When ZrPtSi [Pnma] (compare: mixture) is calculated with PBEsol against the same mixture, the energy in PBEsol above the mixture of its competing phases is -122 meV per atom.
When Cl5 Co1 Ti1 [C2/m] is calculated with r2SCAN+U, the density is 2.79 g/cm³ and the energy above competing phases is 10 meV/atom.
When AgZnVO4 [Cc] is calculated with r2SCAN, the net magnetic moment is 0.00 μB/atom.
When Ba2 Li3 Mg1 [P6_3/mmc] is calculated with LDA, the formation energy is -0.03 eV/atom.
When Au5 Rb1 [P6/mmm] is calculated with r2SCAN, the density is 13.49 g/cm³, the energy above competing phases is -43 meV/atom, the cohesive energy is 3.19 eV/atom and the states at Fermi level is 0.22 per eV per atom.
When Mn1 Rh2 Ti1 [P4/mmm] is calculated with r2SCAN, the density is 8.86 g/cm³, the energy above competing phases is 7 meV/atom, the cohesive energy is 5.45 eV/atom and the states at Fermi level is 0.21 per eV per atom.
When As1 Hf2 I2 [R-3m] is calculated with PBE, the density is 7.44 g/cm³, the energy above competing phases is 73 meV/atom, the cohesive energy is 4.51 eV/atom and the states at Fermi level is 0.27 per eV per atom.
We ran r2SCAN+U on Cl3 K1 V1 [Pnma] and found that its volume is 25.3 Å³/atom.
When Bi1 Fe1 Pb1 S4 [Cm] is calculated with a learned potential, on a structure that the potential relaxed and DFT didn't, the volume by a learned potential, on a structure that it relaxed and DFT didn't is 23.37 Å³ per atom, the formation energy by a learned potential, on a structure that it relaxed and DFT didn't is -0.349 eV per atom and the energy above rivals by a learned potential, on a structure that it relaxed and DFT didn't is 128 meV per atom.
We ran r2SCAN+rVV10 on Br6 Cs1 Li1 Zn2 [I4/mcm] and found that its density is 3.60 g/cm³, its energy above competing phases is 41 meV/atom and its cohesive energy is 2.83 eV/atom.
We ran r2SCAN+rVV10 on As1 Fe4 K1 Te3 [Amm2] and found that its formation energy is -0.27 eV/atom.
We ran r2SCAN+rVV10 on I1 Ir1 Te2 [Iba2] and found that its volume is 28.3 Å³/atom.
We ran r2SCAN+U on O6 Sr2 V1 W1 [I4/m] and found that its largest atomic moment is 1.48 μB and its magnetisation is 0.00 T.
We ran r2SCAN+rVV10 on InTaS3I [P21/m] and found that its volume is 25.0 Å³/atom.
We ran PBEsol+DMFT at 600 K with a fixed double counting on H2 Ni3 Pd4 [I-4m2] (double counting: fixed, kelvin: 600) and found that its magnetic ions' share of the states at the poorer edge of the gap by DMFT, taken as 0 if there is no gap or a wide band sets it is 0.0 %.
We ran r2SCAN on double perovskite Sr2ScMoO6 and found that its formation energy is -3.10 eV/atom.
When Fe3 N12 W7 [C2/m] is calculated with r2SCAN, the density is 11.93 g/cm³, the energy above competing phases is 0 meV/atom, the cohesive energy is 6.26 eV/atom and the states at Fermi level is 0.09 per eV per atom.
We ran r2SCAN on L21 SmAg2In and found that its density is 9.20 g/cm³, its energy above competing phases is -30 meV/atom and its states at Fermi level is 0.33 per eV per atom.
We ran PBE on beta-MoSi2 [P6222] and found that its density is 6.22 g/cm³, its energy above competing phases is 27 meV/atom and its cohesive energy is 5.61 eV/atom. In the lab, it shows a density of 6.32 g/cm³ (β, CrSi2 type).
When Cr2 Cs9 H5 P4 [C2/m] is calculated with r2SCAN+rVV10, the density is 3.70 g/cm³ and the cohesive energy is 2.39 eV/atom.
When Ba3 Ho2 O6 [R-3c] is calculated with HSE06 (remark: 4f levels left out), the calculated band gap is 4.98 eV.
When Hf3Re3B2As [P-6] is calculated with r2SCAN, the density is 15.36 g/cm³, the energy above competing phases is 104 meV/atom, the cohesive energy is 7.00 eV/atom and the states at Fermi level is 0.51 per eV per atom.
When Cr2WTe6 [P21/m] is calculated with PBE, the formation energy is -0.15 eV/atom.
We ran r2SCAN on Li4 O8 Tc1 V1 [F-43m] and found that its formation energy is -2.17 eV/atom.